First-principles data

BaFeTeO6 [P312, trigonal], Te(i)^{0}, 27-atom simulation cell by hybrid DFT (HSE06) -> calculated occupied-unoccupied gap 0.000 eV, net spin magnetic moment per cell 14 Bohr magnetons, largest on-site spin moment 4.165 Bohr magnetons
Al2B5N7 [Cm], neutral B vacancy (site 2 of 3), 42-atom cell by HSE12 -> calculated occupied-unoccupied gap 2.097 eV, net spin magnetic moment per cell 1 Bohr magnetons, largest on-site spin moment 0.526 Bohr magnetons
ScCd3InO6 [R3m, rhombohedral], Au(Cd) (site 2 of 3), 1/12 substitution by SCAN+rVV10 -> calculated occupied-unoccupied gap 0.000 eV
TiVMo2O10 [P4], W substituting for Mo, 1 in 4 by PBE0 -> calculated occupied-unoccupied gap 3.491 eV, net spin magnetic moment per cell 2 Bohr magnetons, largest on-site spin moment 1.009 Bohr magnetons
zircon-type yttrium orthovanadate, Cr(V), 1/8 substitution by DSH -> calculated occupied-unoccupied gap 4.745 eV, net spin magnetic moment per cell 1 Bohr magnetons, largest on-site spin moment 1.005 Bohr magnetons
WMoVSe6, Vac(Se)^{0} (next to 1 V and 2 W) in a sheet, 27-atom simulation cell by DFT (PBEsol) -> calculated occupied-unoccupied gap 0.098 eV
Ba2LaRh [P4/nmm, tetragonal] by hybrid DFT (HSE06) -> calculated occupied-unoccupied gap 0.000 eV
BaCoSO [P2_1/m, monoclinic], As(S), 1/8 substitution by BEEF-vdW -> calculated occupied-unoccupied gap 0.050 eV
Hg7ZnAsTe7 [Cm, monoclinic], middle dopant pair by hybrid DFT (HSE06) -> calculated occupied-unoccupied gap 0.000 eV
WMoS2Te2 [R3m, rhombohedral], Cr(Mo), 1/4 substitution by M06-2X (remark: doubtful) -> calculated occupied-unoccupied gap 0.000 eV, net spin magnetic moment per cell 0.500 Bohr magnetons, largest on-site spin moment 3.105 Bohr magnetons
Sr7H12Br2 [P-6, hexagonal], Se(Br) (23-fold site), 1/4 substitution by r2SCAN+rVV10 -> calculated occupied-unoccupied gap 0.000 eV
In7AlAs3Sb5 [P3m1], neutral Sb interstitial, 48-atom cell by hybrid DFT (HSE06) -> calculated occupied-unoccupied gap 0.000 eV
RbSnBi [P63mc], Ca substituting for Rb, 1 in 8 by hybrid DFT (HSE06) -> calculated occupied-unoccupied gap 0.000 eV
Ta3Zn2N [P4_132, cubic], Zr(Ta), 1/12 substitution by hybrid DFT (HSE06) -> calculated occupied-unoccupied gap 0.000 eV
Ga3Al5N4P4 [Pm, monoclinic] by optB88-vdW -> calculated occupied-unoccupied gap 0.000 eV
In2Ga3Al2N7 [Cm, monoclinic], C(N) (next to 3 Al and 1 Ga), 1/21 substitution by LC-ωPBE -> calculated occupied-unoccupied gap 6.264 eV, net spin magnetic moment per cell 1 Bohr magnetons, largest on-site spin moment 0.504 Bohr magnetons